Task: estimate the HSE06 on r²SCAN+rVV10 geometries result for wurtzite AlN with Sc on 25% of the cation sites ((0001) film at -1% biaxial strain, one quasi-random Al36Sc12N48 cell) (remark: this method missed its lab check).
Answer: calculated bandgap (counting any defect levels) 4.99 eV

Task: estimate the harmonic transition-state theory on optB88-vdW//rev-vdW-DF2 result for the elementary step SiH2Cl* + * → SiHCl* + H* on Mo(321) (remark: the same calculation in rev-vdW-DF2 missed its lab check on barriers).
Answer: log10 k_f(200 °C) in s⁻¹ 12.4, log10 k_f(300 °C) in s⁻¹ 12.6, log10 k_f(400 °C) in s⁻¹ 12.7 and log10 of the reverse reaction rate per site in s⁻¹ at unit coverages and 300 °C 8.6

Q: What does rev-vdW-DF2 give for adsorbed W(C6H6) on W(110)?
A: The nearest-neighbour distance from adsorbate W to surface W is 2.52 angstrom, the longest W-C bond length in the adsorbate is 2.42 angstrom and the d_max(C-C) within the adsorbate is 1.43 angstrom.

Task: estimate the LAK ΔSCF on r²SCAN geometries result for a metal with a share of the trapped electrons at an O vacancy (charge 0) in a-InGaZnO4 (remark: not checked against measurements; a learned potential made the glass; some sites may ionize in a larger cell; some sites include a lasting rearrangement of the glass).
Answer: mean In 3d core-level binding-energy shift over 50 In sites (relative to the In mean in the defect-free film) -0.35 eV, ΔE_B(In 3d) relative to the In average in the defect-free film (minimum of 50 In sites) -0.96 eV, XPS binding-energy shift of In 3d from the indium average in the defect-free film (highest value among 50 sites where the probed atom is In) 0.21 eV, 1σ width of the In 3d core-level shift (CLS) distribution for the 50 sites where that species is In 0.27 eV, In 3d BE shift vs. the defect-free film's In mean (average of the 12 sites with 3 O as bonded neighbors) -0.24 eV and In 3d BE shift vs. the defect-free film's In mean (average of the 29 sites with 4 O as bonded neighbors) -0.38 eV

Q: What does r²SCAN+rVV10 give for the reaction O-H* + Mo(NtBu)2(NMe2)2 → O-Mo(NtBu)2(NMe2)* + HNMe2 (Mo(NtBu)2(NMe2)2 = bis(tert-butylimido)bis(dimethylamido)molybdenum) at a full inhibitor layer of (dimethylamino)trimethylsilane (bound by SiMe3(NMe2) + H* → SiC3H9* + C2H7N; 2.8 per nm²), less one molecule per cell, on a-SiO2 (4.1 OH/nm²) (in-plane cell area 1.45 nm²) (remark: one patch of a glass that a learned potential made; the slab has a lower form)?
A: The d(H–N) of the reacting pair at the TS is 1.06 angstrom, the d(Mo–O) of the reacting pair at the TS is 3.01 angstrom, the d(O–H) of the reacting pair at the TS is 1.59 angstrom and the d(Mo–N) of the reacting pair at the TS is 2.20 angstrom.

Q: What does CCSD(T)//ωB97X-D3(BJ) give for the ligand-exchange pathway from MoF6 + AlH3 to MoHF5 + AlH2F in the gas phase (remark: not checked against measurements; its basis overbinds saddles with such heavy atoms, so the barrier is probably too low)?
A: The enthalpy of the singlet transition state for step 1 of 2 relative to the separated reactants at 298 K is -5.8 kJ/mol.

Q: What does r²SCAN+rVV10 give for the reaction AsH3(g) → AsH2* + H* (dissociative adsorption) at the two atoms of one dimer (bare Si and bare Si) on clean Si(001)-2×1 with a single Ga atom immediately beneath the site (in-plane supercell area 2.36 nm²) (remark: not checked against measurements)?
A: The reaction energy with the separated reactants as the zero of energy, to the product is -2.46 eV.

Q: What does DFT (r2SCAN) give for the Σ9 (221)[1-10] symmetric tilt grain boundary in bcc Fe (remark: not checked against measurements; r2SCAN probably overstates its magnetism)?
A: The work of separation is 3.92 J/m^2.

Task: estimate the optB88-vdW//r²SCAN+rVV10 result for RuO4 adsorbed on a full inhibitor layer of 1-hexyne (bound by BuCCH → C6H9* + ½ H2; 6.1 per nm²) on clean copper (111) surface (in-plane cell area 1.48 nm²) (remark: not checked against measurements; it binds more strongly between the inhibitors; the adsorbed precursor is ionized, so this holds only at about one per cell).
Answer: non-dissociative adsorption energy (negative if bound) -1.06 eV

Task: estimate the rev-vdW-DF2//r²SCAN+rVV10 result for the reaction H* + H* → H2(g) (recombinative desorption) at two bonded surface atoms (Ge-H and Ge-H) on H-terminated Si(110) (in-plane supercell area 1.25 nm²) (remark: not checked against measurements; other bonds change too; the surface rearranged as it relaxed).
Answer: net reaction energy to the desorbed, separated products 1.16 eV, reaction energy with products still adsorbed 1.11 eV and ΔE_des of the gaseous product 0.05 eV

Q: What does a mean-field microkinetic model on optB88-vdW//rev-vdW-DF2 (worse than guessing on published processes) give for thermal ALD of Ru on Ru(10-15) from RuCp2, then H2O (doses: 10 Pa for 2 s then 100 Pa for 10 s, with 5 s purges) (remark: this model missed its lab check; every site acts as a step edge in the model; the precursor already loosens a ligand as it lands; the model has no sink for the precursor's carbon, so any that stays limits growth; no sign that the precursor is stable)?
A: The ALD window upper limit (scan range 50–400 °C) is 400 °C.

Task: estimate the HSE06 band edges on the r²SCAN+rVV10 line-up result for a short-circuited TaC(111)/AlN(0001)/TaC(111) capacitor with a wurtzite film and Ta-terminated electrodes (sharp-interface monodomain model, 8 cation planes, TaC (NaCl prototype, Fm-3m) strained to the film's in-plane cell) (remark: this method missed its lab check).
Answer: electron barrier height for polarization directed away from the interface 2.77 eV, electron Schottky barrier height with polarization pointing toward the interface 1.90 eV, depth of the valence-band maximum below the electrode Fermi level (P away from the interface) 2.87 eV and hole barrier Φ_h at the interface with positive bound polarization charge 3.75 eV

Q: What does r²SCAN+rVV10 give for a free-standing (101) film of 8 cation layers cut from tetragonal (P42/nmc) Hf0.5Zr0.5O2 (indexed on a 3.6 × 3.6 × 5.2 Å cell, Hf and Zr in alternate planes, with 4 × (O replaced by 2 F) on each face per 45 Å² cell) (remark: not checked against measurements; the film left that phase as it relaxed, and what it became depends on the search)?
A: The ⟨q_Bader⟩ of cations in cation layer 7 (numbered from the higher-E_vac side) is 2.68 e and the ⟨q_Bader⟩ of cations in cation layer 8 (numbered from the higher-E_vac side) is 2.73 e.

Task: estimate the PBEsol on HSE06 geometries result for an O vacancy (charge +2; 0.4 Å into the amorphous Si3N4 from the interface; nearest its centre are Si at 2.2 Å, O at 2.3 Å and N at 2.6 Å) in a stack of SiO2 with an underlying Si3N4 layer (remark: atoms' shifts narrowly missed their lab check; one small model of the interface).
Answer: defect-induced Si 2p BE shift in the initial-state approximation (one atom, 2.2 Å from the defect center) 2.44 eV, defect-induced O 1s BE shift in the initial-state approximation (one atom, 2.3 Å from the defect center) 2.44 eV, defect-induced N 1s BE shift in the initial-state approximation (one atom, 2.6 Å from the defect center) 1.32 eV, defect-induced Si 2p BE shift in the initial-state approximation (one atom, 2.7 Å from the defect center) 1.45 eV, defect-induced N 1s BE shift in the initial-state approximation (one atom, 2.7 Å from the defect center) 1.19 eV and defect-induced O 1s BE shift in the initial-state approximation (one atom, 2.8 Å from the defect center) 2.27 eV

Q: What does hybrid DFT (HSE06) give for S(Te) in rhombohedral antimony tritelluride (space group No. 166) (6c Wyckoff site, 3 Sb neighbors, mean distance 3.00 Å) (remark: this method missed its lab check)?
A: The only stable charge state q is 0.00 e.

Task: estimate the ωB97M-V//PBE0-D3(BJ) result for the gas-phase reaction InH2Cl → InH2 + Cl (remark: not checked against measurements).
Answer: enthalpy of bond dissociation at 298 K 414.4 kJ/mol, Gibbs free energy of reaction at 298 K and 1 bar 378 kJ/mol, Gibbs free energy of reaction at 500 K and 1 bar 353 kJ/mol and Gibbs free energy of reaction at 700 K and 1 bar 328 kJ/mol